compound  space group  system  method  result
barium molybdate(100) slab  I4$_{1}$/amd, No. 141  outermost layer O, subsurface BaMoO$_{2}$  r²SCAN  filled surface states above valence top 0.27 eV; tensile surface stress averaged over directions 0.4 N/m
Zn$_{2}$Ge$_{3}$O$_{8}$(110) slab  P4$_{3}$32, No. 212  outermost layer half a plane of Ge$_{2}$O$_{4}$, subsurface 2 O  r²SCAN  filled surface states above valence top 1.05 eV; tensile surface stress averaged over directions -0.6 N/m
NASICON-type BaTi$_{4}$(PO$_{4}$)$_{6}$(10$\bar{1}$1) slab  -  outermost layer O, subsurface O, PO$_{2}$ and Ti  r²SCAN  filled surface states above valence top 1.76 eV; tensile surface stress averaged over directions 0.1 N/m
ZnGa$_{2}$SiAs$_{4}$(101) slab  I$\bar{4}$2m, No. 121  outermost layer half a plane of Zn, subsurface As  r²SCAN  filled surface states above valence top 0.33 eV; tensile surface stress averaged over directions 0.1 N/m
barium niobium fluoride (BaNbF7)  P21/m  (001) surface plane, top layer F, then F  r²SCAN  filled surface states above valence top 0.47 eV; tensile surface stress averaged over directions 0.8 N/m
Ba2BiScO6  Fm-3m  (110) surface, ending in half a plane of O over Ba2BiScO2  r²SCAN  filled surface states above valence top 0.38 eV; empty surface states below conduction bottom 0.54 eV; tensile surface stress averaged over directions 0.0 N/m
BaVAs$_{2}$O$_{8}$(010) slab  P2$_{1}$/c, No. 14  outermost layer O, subsurface O, As and O  r²SCAN+U  filled surface states above valence top 0.26 eV; empty surface states below conduction bottom 0.17 eV; tensile surface stress averaged over directions 0.3 N/m
calcium orthostannate(110) slab  Pbam, No. 55  outermost layer Ca, subsurface O  r²SCAN  filled surface states above valence top 0.63 eV; empty surface states below conduction bottom 0.57 eV; tensile surface stress averaged over directions -0.1 N/m
merwinite (tricalcium magnesium disilicate)  -  (101) facet, outermost layer Ca, subsurface Ca$_{2}$O$_{2}$  r²SCAN  filled surface states above valence top 0.82 eV; empty surface states below conduction bottom 1.74 eV; tensile surface stress averaged over directions 0.5 N/m
bismuth selenobromide(101) slab  Pnma, No. 62  outermost layer Br, subsurface Br and Bi  r²SCAN+rVV10  filled surface states above valence top 0.14 eV; tensile surface stress averaged over directions -0.2 N/m
KHTeOF$_{4}$(10$\bar{1}$) slab  P2$_{1}$, No. 4  outermost layer 2 F, subsurface Te  r²SCAN  filled surface states above valence top 0.13 eV; tensile surface stress averaged over directions 0.2 N/m
keatite (SiO2)  P43212  (100) surface, ending in O over Si and O  r²SCAN  filled surface states above valence top 2.34 eV; empty surface states below conduction bottom 1.51 eV; tensile surface stress averaged over directions 6.6 N/m